CrGe2F6 [P-1], freestanding sheet, 2 layers by rVV10 → largest spin moment on one atom 3.258 μB
NpSeO5 [P21/m], sheet, 1 layer by r²SCAN+D3(BJ) → largest spin moment on one atom 0.767 μB
α-lead(II) oxide [P4/nmm], Cr_Pb defect, 1 in 16 by r2SCAN (remark: doubtful: differences from other cells or methods may come from unequal k-meshes, smearings or other settings) → largest spin moment on one atom 3.047 μB
CrLiBr4 [P2/m], freestanding sheet, 2 layers by TASK → largest spin moment on one atom 3.349 μB
PdFr2Br6 [Fm-3m], Co_Pd defect, 1 in 4 by HLE16 (remark: doubtful) → largest spin moment on one atom 1.374 μB
NiBa3O4 [R-3c] by r2SCAN → largest spin moment on one atom 1.373 μB
zirconium monotelluride, neutral Zr_Te defect in a sheet, 36-atom cell by r2SCAN → largest spin moment on one atom 0.158 μB
FeKFr2F6 [Fm-3m] by MS1 → largest spin moment on one atom 4.273 μB
PtNi2F8 (100) surface [C2/m], 9.2 Å film by r²SCAN+rVV10 (remark: not the ground state) → largest spin moment on one atom 1.748 μB
FeAg2GeSe4 [Pm] by r2SCAN → largest spin moment on one atom 3.378 μB
CoSrSeO6 (11-20) surface [P312], 7.3 Å film by r²SCAN+rVV10 → largest spin moment on one atom 1.963 μB
HoOH (110) surface [F-43m], 5.5 Å film by r2SCAN → largest spin moment on one atom 3.918 μB
CePd2Si2 [I4/mmm], (100) surface, 4.1 Å film by PBEsol (remark: doubtful) → largest spin moment on one atom 0.652 μB
MnTi4Se8 [R-3m], Sn_Ti defect (site 2 of 2), 1 in 16 by LDA → largest spin moment on one atom 4.489 μB
MnY2AsO8 (100) surface [I-4m2], 7.1 Å film by r2SCAN → largest spin moment on one atom 1.519 μB
GdSr2O4 (100) surface [Pbam], 15.3 Å film by HSE06 → largest spin moment on one atom 6.832 μB
VSb3Se8 [R-3m], freestanding sheet, 2 layers by rVV10 → largest spin moment on one atom 1.094 μB
iron(II) niobate [C2/m] by r2SCAN → largest spin moment on one atom 3.635 μB; vs expt.: FeNb2O6 (Pbcn): ordered moment = 3.87 μB (for Fe, 4.2 K)
Al3PSb2 [P3m1], neutral Va_Al defect (site 3 of 6), 36-atom cell by r²SCAN+rVV10 → largest spin moment on one atom 0.376 μB
NiTeO4 [P21/c] by r²SCAN+rVV10 → largest spin moment on one atom 1.674 μB
MoSc2MgO6 [R3] by r²SCAN+rVV10 → largest spin moment on one atom 1.224 μB
A-type holmium(III) oxide by PBEsol+SOC (remark: not the ground state) → largest spin moment on one atom 3.724 μB, largest orbital moment on one atom, in size 3.239 μB
barium holmium tantalate (110) surface [Fm-3m], 5.9 Å film by PBEsol → largest spin moment on one atom 3.776 μB
Mg2MnI3Br3 [P1] by LDA → largest spin moment on one atom 4.231 μB
CaRbBrI2 [P21/m], Se_Br defect, 1 in 6 by HISS (remark: doubtful: the result may have an error that comes from the set-up or the analysis) → largest spin moment on one atom 0.698 μB
Sn3Mn2O8 [C2/m] by LDA → largest spin moment on one atom 4.337 μB
silica [P6322], Re_Si defect, 25% Re by LAK (remark: doubtful: differences from other cells or methods may come from unequal k-meshes, smearings or other settings) → largest spin moment on one atom 0.830 μB
Ba8Te4PS15 [Cm] by optB86b-vdW → largest spin moment on one atom 0.219 μB
CoCuBaF6 (100) surface [C2], 11.2 Å film by PBEsol → largest spin moment on one atom 2.714 μB
Ni4Co7Ru [P3m1] by PBEsol → largest spin moment on one atom 1.695 μB
O′3-type Na3SbCo2O6 (010) surface, 4.5 Å film by HSE06 → largest spin moment on one atom 2.559 μB
NpOSe (100) surface [P4/nmm], 7.6 Å film by SOGGA → largest spin moment on one atom 3.322 μB